Computed values

Task: estimate the SevenNet-l3i5 (machine-learned potential) result for orthorhombic Sr2Si2S3O3 (space group Fmmm) (remark: doubtful: the cell and its end members may not have kept one structure).
Answer: energy relative to the composition-weighted average of SrSiO3 and SrSiS3 in their Pm-3m forms 257.4 meV per atom